GGA-PBEsol predicts that ordered Ge0.5Si0.5C (P3m1, No. 156) (in the unit cell of SnSiC2) has a low-frequency dielectric constant of 12.2.
PBE+D3(BJ) predicts that indium monosulfide (P63/mmc, No. 194) has a calculated density of 4.640 g/cm3, an average distance from each atom to its closest neighbor of 2.531 Å, a unit cell dimension a of 3.876 Å, a length of lattice vector c of 16.16 Å and an average distance from the S site to its 3 nearest neighbors of 2.531 Å. Measurements on InS (Pnnm) find a density of 5.18 g/cm³.